Computed values

Calculations on the (211) surface of YMgZn2 (Fm-3m) with r²SCAN yield a work function φ of 3.51 eV. With r²SCAN, we obtain for the (101) surface of SrOs3RhB4 (Pc) a specific surface energy of 1.94 J m-2. Calculations on Ga6TeSe4S4 (Pmmn) with evGW0 yield a theoretical band gap E$_{g}$ of 2.20 eV. With Boltzmann equation in r²SCAN, we obtain for monoclinic BaMgNdO$_{6}$Ta (P2$_{1}$, No. 4) (temperature: 600) a Tr(κ$_{L}$)/3 (r2SCAN, T = 600 K) of 2.07 W/m-K, a κ$_{lat}$ along the lowest-conductivity axis (T = 600 K, BTE, r²SCAN) of 1.98 W/m-K, a max/min LTC anisotropy at 600 K (DFT-r2SCAN + BTE) of 1.09, a mean relative phonon linewidth at 600 K (BTE, r2SCAN) of 6.53 % and a proportion of κ$_{L}$ due to wave-like phonon tunnelling at 600 K (Boltzmann equation, r2SCAN) of 31.80 %. Calculations on the (100) surface of pyrite-type PtP2 (Pa-3) with r²SCAN yield an ionization potential of 5.58 eV. With r²SCAN+U, we obtain for FeCrRhO4 (Imma) a max. atomic moment of 3.32 μ_B, a spontaneous magnetization of 0.15 T and an energy gain of the FM state over the most stable alternative spin configuration of -26 meV per magnetic atom. Calculations on orthorhombic B$_{3}$NiW$_{3}$ (Cmcm, No. 63) with r²SCAN yield a volume per atom of 10.3 Å3/atom. With HSE, we obtain for monoclinic CsNdO$_{8}$W$_{2}$ (C2/c, No. 15) (remark: 4f levels left out) a theoretical direct band gap of 5.22 eV and a theoretical E$_{g}$ (with SOC) of 5.14 eV. Calculations on monoclinic N$_{2}$O$_{19}$Sc$_{4}$Si$_{6}$Zr$_{2}$ (C2/m, No. 12) with r²SCAN yield a rigidity modulus of 80 GPa and a Young's modulus of elasticity of 208 GPa. Calculations on trigonal AgBiS$_{2}$SeSn (P3m1, No. 156) with r²SCAN+rVV10 yield a magnetic moment per atom of 0.00 Bohr magnetons per atom. Calculations on HgGeS (Cmc21) with HSE yield a theoretical band gap E$_{g}$ of 0.49 eV. Calculations on the (221) surface of cubic Fe$_{3}$Ni (Pm$\bar{3}$n, No. 223) with r²SCAN yield a specific surface energy of 2.39 J m-2.